DFT results

| Compound | Symmetry | Case | Theory | Electron affinity (EA) [eV] | experiment |
|---|---|---|---|---|---|
| Ga2AlP3 | I-4m2 | (100) surface plane, 5.8 Å film | PBEsol+D3(BJ) | 5.19 | - |
| t-ZrO2 | - | (101) surface plane, 11.8 Å film | HSE06@PBE | 2.27 | ZrO2 (phase not stated): electron affinity 2.5 eV |